First-principles data

compound & space group & system & functional & result \\
\hline
BeCdZn2Te4 & R3m & - & PBEsol & mean atomic volume 28 Å3/atom \\
beta-Ga$_{2}$O$_{3}$ & C2/m, monoclinic & uniaxially strained by -0.8% along [100] & PET-MAD-S 1.6 (machine-learned potential) & elastic strain energy 0.359 meV per atom; uniaxial stress (+ tensile, − compressive) -1.368 GPa \\
La2ZnIn3 & Cm & - & PBEsol & average DOS within approximately ±0.2 eV of the Fermi level 0.770 states/eV per atom; G$_{VRH}$ 37.71 GPa; Hill Young's modulus E$_{H}$ 93.42 GPa; ħω_p (directional average) 2.630 eV; directionally averaged resistivity–mean free path product 19.87 10⁻¹⁶ Ω m²; Poisson's ratio (Voigt–Reuss–Hill average) 0.239 \\
SnGe3C2 & P3m1 & at 7.5 GPa & LDA & mean atomic volume 16 Å3/atom \\
Ti$_{4}$Fe & I4/m, tetragonal & - & EAM (force field) & G$_{VRH}$ 27.19 GPa; Hill Young's modulus E$_{H}$ 75.74 GPa; C$_{11}$ 172.7 GPa; C$_{12}$ 63.30 GPa; C$_{13}$ 115.0 GPa; C$_{33}$ 132.7 GPa \\
Al$_{2}$NP & Pmn2$_{1}$, orthorhombic & P = 3 GPa & MS2 & calculated lowest direct bandgap 0.662 eV \\
AgGa & P$\bar{6}$m2, hexagonal & - & r2SCAN & average DOS within approximately ±0.2 eV of the Fermi level 0.257 states/eV per atom; average Fermi velocity 11.48 10⁵ m/s \\
BaInP & P3m1, trigonal & - & PET-OMat-S (machine-learned potential) & C$_{44}$ 26.15 GPa; Poisson's ratio (Voigt–Reuss–Hill average) 0.258; longitudinal acoustic velocity (polycrystalline average) 3.415 km s⁻¹; transverse sound velocity v$_{t}$ of the polycrystalline aggregate 1.950 km s⁻¹; Θ$_{D}$ (elastic) 202.4 K \\